DFT results

TiTeO4 in Cmmm, lattice parameters set to HfTeO4 values by PBE => conduction-band effective mass 0.49 mₑ
B2 CaHg by revPBE => calculated band gap Eg 0.0 eV [lab value: band gap 0 eV (B2 (CsCl type), a metal, no gap)]
TaNbRu6 in P4/mmm, -0.8% biaxial strain in the (001) plane by LAK => calculated band gap Eg 0.0 eV
lithium borofluoride in Cmcm by HSE06 => calculated minimum direct band gap 10.96 eV
Zn4SiIBr3 in P-43m by PET-OMat-S (machine-learned potential) => volume per atom 30 A^3/atom
NbTa5 in Cmmm, lattice parameters set to NbMo5 values by LDA => electronic density of states near the Fermi level (within about 0.2 eV) 1.136 states/eV per atom
Ag2Al3 in P-3m1, -1.5% uniaxial deformation along [0001] by PBE => electronic density of states near the Fermi level (within about 0.2 eV) 0.353 states/eV per atom, total energy per atom referenced to zero strain 1.470 meV atom⁻¹, uniaxial normal stress (compression negative) -1.919 GPa
In2GaAlP2As2 in Pm, under biaxial strain of +2.4% in the (010) plane by PBE => volume per atom 26 A^3/atom
gamma-copper monoiodide in F-43m, (111) in-plane biaxial strain of -2.25%, no out-of-plane cell relaxation by PBEsol+D3 => calculated band gap Eg 1.8 eV [lab value: unstrained CuI (γ, zincblende, F-43m): band gap 3.12 eV (0 K, direct)]
MnPb in P213 by PBE => calculated band gap Eg 0.0 eV
rock-salt LiCl in Fm-3m, +1% biaxial strain in the (111) plane by HSE06 => calculated band gap Eg 7.7 eV [lab value: unstrained LiCl (Fm-3m): band gap 9.33 eV]
CuZnAs in F-43m, +2% biaxial strain in the (001) plane by r²SCAN => electronic density of states near the Fermi level (within about 0.2 eV) 0.078 states/eV per atom